DFT results

Sc3S4 [Fd-3m] was studied in r2SCAN (remark: the magnetic order is undecided), where its largest atom-resolved magnetic moment equals 0.09 μB, its magnetic polarization J equals 0.03 T, its spin polarization ratio at the Fermi energy (absolute value) equals 13 % and its min(E<sub>non</sub>-FM) − E<sub>FM</sub> equals 1.3 meV per magnetic atom.
Mn<sub>3</sub>F<sub>8</sub> [P2<sub>1</sub>/c, No. 14] was studied in r²SCAN+U, where its largest atom-resolved magnetic moment equals 4.16 μB, its magnetic polarization J equals 1.03 T and its min(E<sub>non</sub>-FM) − E<sub>FM</sub> equals 6 meV per magnetic atom.
Mn2Zn3Sb4 [P3m1] was studied in r²SCAN+rVV10, where its largest atom-resolved magnetic moment equals 4.21 μB, its magnetic polarization J equals 0.48 T, its spin polarization ratio at the Fermi energy (absolute value) equals 27 % and its min(E<sub>non</sub>-FM) − E<sub>FM</sub> equals 9 meV per magnetic atom.
Within HSE06, NiW<sub>2</sub>O<sub>6</sub> [P2<sub>1</sub>/c, No. 14] is found to have a largest atom-resolved magnetic moment of 1.70 μB, a magnetic polarization J of 0.00 T and a min(E<sub>non</sub>-FM) − E<sub>FM</sub> of -9 meV per magnetic atom.
MnRuO<sub>3</sub>(SO<sub>4</sub>) [P-1, No. 2] was studied in r²SCAN+U+rVV10, where its largest atom-resolved magnetic moment equals 3.27 μB and its spin polarization ratio at the Fermi energy (absolute value) equals 9 %.
CaCo2AlSi2 [Cmmm] was studied in r2SCAN, where its largest atom-resolved magnetic moment equals 0.84 μB, its magnetic polarization J equals 0.00 T, its spin polarization ratio at the Fermi energy (absolute value) equals 0.00 % and its min(E<sub>non</sub>-FM) − E<sub>FM</sub> equals -15 meV per magnetic atom.
TiTaO<sub>4</sub> [Pmma, No. 51] was studied in r²SCAN+U (remark: the magnetic order is undecided), where its largest atom-resolved magnetic moment equals 0.52 μB, its magnetic polarization J equals 0.12 T, its spin polarization ratio at the Fermi energy (absolute value) equals 64 % and its min(E<sub>non</sub>-FM) − E<sub>FM</sub> equals 0.0 meV per magnetic atom.
NiCoMoS<sub>4</sub> [Pmmn, No. 59] was studied in r²SCAN+rVV10, where its largest atom-resolved magnetic moment equals 0.80 μB, its magnetic polarization J equals 0.00 T and its spin polarization ratio at the Fermi energy (absolute value) equals 0.00 %.
Within r²SCAN+rVV10, NbNi3Se5 [Cm] (remark: the magnetic order is undecided) is found to have a largest atom-resolved magnetic moment of 0.79 μB, a magnetic polarization J of 0.00 T, a spin polarization ratio at the Fermi energy (absolute value) of 0.00 % and a min(E<sub>non</sub>-FM) − E<sub>FM</sub> of -1 meV per magnetic atom.
Sr6CaTa4V2O21 [C2] was studied in r2SCAN, where its largest atom-resolved magnetic moment equals 0.72 μB, its magnetic polarization J equals 0.00 T and its min(E<sub>non</sub>-FM) − E<sub>FM</sub> equals -2 meV per magnetic atom.
La<sub>2</sub>FeS<sub>4</sub> [P2<sub>1</sub>/c, No. 14] was studied in r²SCAN+rVV10, where its largest atom-resolved magnetic moment equals 3.18 μB, its magnetic polarization J equals 0.00 T and its min(E<sub>non</sub>-FM) − E<sub>FM</sub> equals -9 meV per magnetic atom.
Within r2SCAN, MgFeGe [P4/nmm] is found to have a largest atom-resolved magnetic moment of 2.69 μB, a magnetic polarization J of 0.61 T, a spin polarization ratio at the Fermi energy (absolute value) of 9 % and a min(E<sub>non</sub>-FM) − E<sub>FM</sub> of 9 meV per magnetic atom.